Computed values

PBEsol run on MgY8S4(101) slab (space group I4/m, #87), t_film = 11.0 Å finished: work function = 3.1 eV